Simulation summary

- monoclinic ScCsGeSe3 [P21/m]: r2SCAN+rVV10 mean atoms-in-molecules (AIM) basin volume for Cs 36.7 Å3, mean atoms-in-molecules (AIM) basin volume for Sc 10.7 Å3, mean atoms-in-molecules (AIM) basin volume for Ge 19.0 Å3, mean atoms-in-molecules (AIM) basin volume for Se 35.4 Å3
- tetragonal CaRbBr2F [P4/mmm]: r2SCAN+rVV10 shifted to the HSE06 gap n⊥c (λ = 589 nm) 1.70, refractive index nc at 589 nm 1.64
- CoPt9In2 [P4/mmm]: r2SCAN meta-GGA site-resolved magnetic moment (Co) 2.36 Bohr magnetons
- orthorhombic BeRb2Se2 [Ibam]: r2SCAN+rVV10 occupation n_4p per Rb atom 6.0, band center ε_4p − E_VBM of occupied Rb states -10.80 eV, occupation n_4p per Se atom 4.9, band center ε_4p − E_VBM of occupied Se states -1.45 eV
- Pt4Cu5Ge [P-1]: r2SCAN meta-GGA ΔHf -0.24 eV atom⁻¹
- tetragonal Al3Ga4MgLa2 [P-4m2]: r2SCAN meta-GGA unscreened Drude plasma energy 3.89 eV, smallest principal value of unscreened ħω_p 3.12 eV, lowest plasmon frequency 13.30 eV, solar absorptivity of the opaque material 38 %, luminous transmittance of a 10 nm thick film 15 %, width of the hyperbolic frequency range 0.00 eV
- NaLi2I2Br [Cmc21]: HSE06 hybrid DFT calculated electronic band gap 5.16 eV
- CeBrCl2 [P21/m]: r2SCAN+U effective density of states in the valence band at 300 K 2.1e+21 cm⁻³, spacing between the uppermost valence band and the next one of like spin 0.00 eV, depth of the opposite-spin valence-band top below the VBM 0.91 eV
- C16H26Co2O4P2 [P-1]: r2SCAN+rVV10 electron band mass 3.70 m_e
- hexagonal Fe3HfGe2 [P63/mmc]: r2SCAN meta-GGA occupation n_5d per Hf atom 3.2, Hf 5d-band center vs. EF (occupied states) -2.61 eV, occupation n_3d per Fe atom 6.8, Fe 3d-band center vs. EF (occupied states) -2.63 eV, occupation n_4s per Ge atom 1.4, Ge 4s-band center vs. EF (occupied states) -9.79 eV
- orthorhombic stannous sulfide [Cmc21]: r2SCAN+rVV10 Bader partial charge averaged over Sn sites 1.02 e, Bader partial charge averaged over S sites -1.02 e
- orthorhombic Ga7Zn5Sr [Imm2]: r2SCAN meta-GGA interband contribution to ε2 at 3 eV 12, interband contribution to ε2 at 5 eV 2.2
- Ti2Co2Ir2ZnAl [P-4m2]: r2SCAN meta-GGA single-crystal elastic constant C11 343 GPa, single-crystal elastic constant C12 95.4 GPa, single-crystal elastic constant C13 171 GPa, single-crystal elastic constant C33 266 GPa, single-crystal elastic constant C44 127 GPa, single-crystal elastic constant C66 46.6 GPa
- K6NpO6 [R-3]: r2SCAN meta-GGA site-resolved magnetic moment (Np) 1.06 Bohr magnetons, site-resolved magnetic moment (O) -0.05 Bohr magnetons
- tetragonal Rh2Y5Te [I4/mcm]: r2SCAN meta-GGA unscreened Drude plasma energy 2.00 eV, smallest principal value of unscreened ħω_p 1.86 eV, lowest plasmon frequency 12.44 eV, solar absorptivity of the opaque material 47 %, luminous transmittance of a 10 nm thick film 32 %, width of the hyperbolic frequency range 0.00 eV
- hexagonal Al5Y [P6322]: r2SCAN meta-GGA ρλ along the worst axis 26.3 ×10⁻¹⁶ Ω m²